Simulation summary

Compound; Space group; Method; Calculated direct–fundamental bandgap difference (TASK) [eV]
Sc₂CdO₄; Pnma, No. 62; TASK; 0.00
Mg₃Ca₃Li₂NaSbAs₂Te₃; P3m1, No. 156; TASK; 0.67
Y₃PN₄; R3m, No. 160; TASK; 0.59
B1 LaN; -; TASK; 0.00
MgCaLiPTe; P3m1, No. 156; TASK; 0.87
ZnCdSiS₄; I4̄, No. 82; TASK; 0.09
InSiPS; P6₃mc, No. 186; TASK; 1.00
zinc-blende GaP; F-43m; TASK; 0.80
Sn₃GeO₆; R3, No. 146; TASK; 0.00
GeSiAs₂; R3m, No. 160; TASK; 0.96
HBO2; P21; TASK; 0.00
Mg₂CaP₂; P3̄m1, No. 164; TASK; 1.02